Computed values

Calculations on interstitial H near the interface of amorphous HfO2 on monolayer MoS2 (0.5 Å into the amorphous HfO2 from interface 2, bonded to 1 O at charge +1, bonded to 1 S at charge -1) with TASK (remark: one site in one model; shallow levels aren't counted) yield a q (stable for all E<sub>F</sub> in the 1L-MoS<sub>2</sub> gap) of 1 e.